Simulation summary

r2SCAN run on La3CdRh4O14 (space group C2) (remark: the magnetic order is undecided) finished: magnetic moment = 0.00 μB per atom
optB86b-vdW run on orthorhombic germanium monosulfide (space group Pnma, No. 62) finished: magnetic moment = 0.00 μB per atom
r²SCAN+rVV10 run on Ag2CdSnS4 (space group I-4) finished: magnetic moment = 0.00 μB per atom
vdW-DF-cx run on Lu₃SbTe₂ (space group P3̄m1, No. 164) finished: magnetic moment = 0.00 μB per atom
r2SCAN run on CaCu₂Ga (space group Pna2₁, No. 33) finished: magnetic moment = 0.00 μB per atom
r2SCAN run on YNbN2 (space group R-3m) finished: magnetic moment = 0.00 μB per atom
r²SCAN+rVV10 run on BNH (space group Cmcm, No. 63) finished: magnetic moment = 0.00 μB per atom
HSE06 run on LiHfPtGa (space group F-43m) finished: magnetic moment = 0.00 μB per atom
r2SCAN run on Cu₅Te₄ (space group P3̄m1, No. 164) finished: magnetic moment = 0.00 μB per atom
r²SCAN+rVV10 run on Tl2BaSnTe4 (space group Pnma) finished: magnetic moment = 0.00 μB per atom
r²SCAN+U run on CuO (space group Pm-3m) finished: magnetic moment = 0.00 μB per atom
r²SCAN+U run on Sr₂CrVO₆ (space group Fm3̄m, No. 225) finished: magnetic moment = 0.00 μB per atom
PBEsol run on Cu₃Sn₂Si₃P₆ (space group I4̄3m, No. 217) finished: magnetic moment = 0.00 μB per atom
r2SCAN run on PbAl2O4 (space group P21) finished: magnetic moment = 0.00 μB per atom
r²SCAN+rVV10 run on CdBe₄Te₅ (space group P4̄m2, No. 115) finished: magnetic moment = 0.00 μB per atom
r²SCAN+U run on double perovskite bismuth nickel manganese oxide (space group P2₁/c, No. 14) finished: magnetic moment = 0.50 μB per atom [measured: Bi2NiMnO6 (C2): saturation moment per atom 0.4 μB (bulk)]